According to PBEsol, MnP-type ruthenium monoarsenide has a magnetization M of 0.0 μB per atom.
According to r2SCAN, defect chalcopyrite CdIn2Te4 in I-4 has a magnetization M of 0.0 μB per atom.
According to r2SCAN, LiLuS2 in I41/amd has a magnetization M of 0.0 μB per atom.
At the r2SCAN level, LiMg<sub>2</sub>Pd<sub>3</sub>Sb<sub>3</sub> in #44 shows a magnetization M of 0.0 μB per atom.
At the r2SCAN level, RbKGe<sub>2</sub>I<sub>6</sub> in #4 shows a magnetization M of 0.0 μB per atom.
According to r2SCAN, RhPb<sub>4</sub> in #97 has a magnetization M of 0.0 μB per atom.
At the r2SCAN level, Zn<sub>2</sub>(NH<sub>2</sub>)As in #63 shows a magnetization M of 0.0 μB per atom.
According to r²SCAN+rVV10, UO<sub>2</sub>(SO<sub>3</sub>) in #11 has a magnetization M of 0.0 μB per atom.
According to r2SCAN, TlMg<sub>2</sub>TaO<sub>6</sub> in #146 has a magnetization M of 0.0 μB per atom.
According to HSE06, hydrogen sulphide in #42 has a magnetization M of 0.0 μB per atom.
According to r2SCAN, La2AcTaO7 in Cmcm has a magnetization M of 0.0 μB per atom.
At the r²SCAN+rVV10 level, K<sub>3</sub>Ta<sub>2</sub>AsS<sub>11</sub> in #9 shows a magnetization M of 0.0 μB per atom.